First-principles data

At the GGA-PBEsol level, the band of the antisymmetric Ga-C stretch of CH3 bonded to Ga (one mode per cell) at the reacting site before the step O-GaMe2* + H2O → O-GaMe(OH)* + CH4 (earlier: GaMe3 binds at O-H and loses Me as CH4) on a-InGaZnO4 with 6.9 surface OH sites per nm² (1.2 nm² per periodic cell) (remark: one small patch, and a learned potential made the glass) shows a mean length of the stretching bonds of 1.951 Å.
According to r2SCAN+rVV10, the band of the O-H stretch of hydrogen-bonded OH bonded to Si (the higher in wavenumber of 2 such; one mode per cell) at the reacting site after the step O-HfCl3* + HCOOH → O-HfCl2(O2CH)* + HCl (earlier: HfCl4 binds at O-H and loses Cl as HCl) on α-cristobalite SiO2(101) surface with 4.9 single silanol groups per nm² (1.6 nm² per periodic cell) (remark: the product may have lower forms) has a mean length of the stretching bonds of 0.967 Å, a Cartesian force constant between the bond's two atoms (along the bond) of 46.7 eV/Å² and a hydrogen-bond length from H to Cl of 2.30 Å.